Formula, Space group, System, Theory, Result
LiSbSe2, Cm, -, LDA, lattice constant a 5.617 Å; lattice constant b 5.614 Å; lattice constant c 5.653 Å; density 5.341 g/cm³; mean distance to the nearest neighbour 2.618 Å; β of the conventional cell 90.53 °
Nb3Ta2Ti3C4, P3m1, +3.6% biaxial strain parallel to (0001), r²SCAN, lattice constant a 3.205 Å; lattice constant c 19.44 Å; density 7.992 g/cm³; mean distance to the nearest neighbour 2.200 Å; shortest distance from Ta to its first shell of neighbours 2.199 Å; longest distance from Ta to its first shell of neighbours 2.211 Å
Zr3N2O3, Cmc2_1, -2% biaxial strain parallel to (100), GGA-PBEsol, lattice constant a 4.031 Å; lattice constant b 10.48 Å; lattice constant c 10.52 Å; density 5.228 g/cm³; mean distance to the nearest neighbour 2.062 Å; shortest distance from O to its first shell of neighbours 2.022 Å
MoWS4, R3m, -, PBE+D3(BJ), lattice constant a 3.155 Å; lattice constant c 36.07 Å; density 6.539 g/cm³; mean distance to the nearest neighbour 2.403 Å; shortest distance from S to its first shell of neighbours 2.399 Å; longest distance from S to its first shell of neighbours 2.407 Å
VScBr6, P-31m, -1% [1-100] uniaxial strain, rVV10, lattice constant a 6.482 Å; lattice constant c 6.398 Å; density 4.077 g/cm³; mean distance to the nearest neighbour 2.586 Å; shortest distance from V to its first shell of neighbours 2.574 Å; longest distance from V to its first shell of neighbours 2.576 Å
Si5Ge3Sn2, R3m, -, GGA-PBE, lattice constant a 4.090 Å; lattice constant c 50.22 Å; density 4.078 g/cm³; mean distance to the nearest neighbour 2.452 Å; shortest distance from Sn to its first shell of neighbours 2.552 Å; longest distance from Sn to its first shell of neighbours 2.680 Å
NiCoIrSi6, I4mm, under 6 GPa pressure, GGA-PBEsol, lattice constant a 3.776 Å; lattice constant c 16.55 Å; density 6.729 g/cm³; mean distance to the nearest neighbour 2.306 Å
Nb5TaN6, C2/m, -, GGA-PBEsol, lattice constant a 16.06 Å; lattice constant b 3.076 Å; lattice constant c 5.401 Å; density 9.595 g/cm³; mean distance to the nearest neighbour 2.157 Å; β of the conventional cell 108.8 °